First-principles data

compound; symmetry; method; result
Tl2Cu2TiTe4; C222; r2SCAN+rVV10; "electron density of states mass 1.2 m_e; effective density of conduction states at 300 K 3.3e+19 per cm³; distance to the next conduction band 0.31 eV; hole mass 0.87 m_e; hole density of states mass 0.94 m_e; effective density of valence states at 300 K 2.3e+19 per cm³"
Re2O3(PO4)2; Pnma, #62; r²SCAN; "electron density of states mass 5.7 m_e; effective density of conduction states at 300 K 3.4e+20 per cm³; distance to the next conduction band of its spin 0.00 eV; distance to the conduction bottom of the other spin 0.00 eV; hole mass 1.8 m_e; hole density of states mass 1.4 m_e"
Rb2KHg2Cl7; I4/mmm; r2SCAN+rVV10; "electron density of states mass 0.50 m_e; effective density of conduction states at 300 K 8.9e+18 per cm³; distance to the next conduction band 1.54 eV; hole mass 1.2 m_e; hole density of states mass 5.6 m_e; effective density of valence states at 300 K 3.3e+20 per cm³"
AgNO2; Imm2, #44; r2SCAN+rVV10; "electron density of states mass 3.4 m_e; effective density of conduction states at 300 K 1.6e+20 per cm³; distance to the next conduction band 3.70 eV; hole mass 1.7 m_e; hole density of states mass 3.1 m_e; effective density of valence states at 300 K 1.3e+20 per cm³"
C13H17N3O4; P-1; r2SCAN+rVV10; "electron density of states mass 13 m_e; effective density of conduction states at 300 K 1.2e+21 per cm³; distance to the next conduction band 0.44 eV; hole mass 7.0 m_e; hole density of states mass 7.7 m_e; effective density of valence states at 300 K 5.4e+20 per cm³"
ordered La2Se0.5S2.5; Immm, #71; r2SCAN+rVV10; "electron density of states mass 1.3 m_e; effective density of conduction states at 300 K 3.6e+19 per cm³; distance to the next conduction band 2.04 eV; hole mass 1.1 m_e; hole density of states mass 2.9 m_e; effective density of valence states at 300 K 1.2e+20 per cm³"
ordered CsCd0.5Zn0.5F3; Fm-3m, #225; r²SCAN; "electron density of states mass 0.44 m_e; effective density of conduction states at 300 K 7.2e+18 per cm³; distance to the next conduction band 3.77 eV; hole mass 1.3 m_e; hole density of states mass 7.9 m_e; effective density of valence states at 300 K 5.6e+20 per cm³"
LuAlO3; P6_3/mmc, #194; r²SCAN; "electron density of states mass 0.39 m_e; effective density of conduction states at 300 K 6.1e+18 per cm³; distance to the next conduction band 0.93 eV; hole mass 1.3 m_e; hole density of states mass 2.1 m_e; effective density of valence states at 300 K 7.4e+19 per cm³"
Ca4Cu3Zn2As5; P63/mmc; r²SCAN; "electron density of states mass 0.43 m_e; effective density of conduction states at 300 K 7.1e+18 per cm³; distance to the next conduction band 0.00 eV; hole mass 0.25 m_e; hole density of states mass 0.55 m_e; effective density of valence states at 300 K 1e+19 per cm³"
Ba2ZnNpS5; Cmc2_1, #36; r2SCAN+rVV10; "electron density of states mass 13 m_e; effective density of conduction states at 300 K 1.2e+21 per cm³; distance to the next conduction band of its spin 0.00 eV; hole mass 3.4 m_e; hole density of states mass 2.7 m_e; effective density of valence states at 300 K 1.1e+20 per cm³"
Y12Ge5S28; P1, #1; r²SCAN; "electron density of states mass 2.2 m_e; effective density of conduction states at 300 K 8.2e+19 per cm³; distance to the next conduction band 1.07 eV; hole mass 4.0 m_e; hole density of states mass 6.2 m_e; effective density of valence states at 300 K 3.9e+20 per cm³"
C20H20AgF6N4Sb; I-4, #82; r2SCAN+rVV10; "electron density of states mass 2.6 m_e; effective density of conduction states at 300 K 1.1e+20 per cm³; distance to the next conduction band 0.23 eV; hole density of states mass 25 m_e; effective density of valence states at 300 K 3.2e+21 per cm³; distance to the next valence band 0.27 eV"